Simulation summary

According to r²SCAN+rVV10//rev-vdW-DF2, the Mo(PF2)(PF3) adsorbate on Mo(110) (remark: the same calculation in rev-vdW-DF2 missed its lab check; some starts fell apart, so it may be short-lived) has a formation energy (against Mo(s), HF(g), PH3(g) and H2(g)) of -5.41 eV.
At the RPBE//rev-vdW-DF2 level, the CH3CNC adsorbate on Ru(10-15) (remark: the same calculation in rev-vdW-DF2 missed its lab check) shows a formation energy (against CH4(g), NH3(g) and H2(g)) of 4.02 eV.
At the r²SCAN level, amorphous InGaZnO4 (quenching rate = 3 K/ps) with one O atom replaced by N (O site originally coordinated by Ga (1.82 Å), Zn (1.91 Å) and In (2.07 Å), EF at the CBM, referenced to ½N2 and ½O2) (remark: a learned potential made the glass; not checked against measurements, and a related check on crystals missed; a single hole may be bound too weakly; one site in one model) shows a formation energy (charge 0) of 4.27 eV.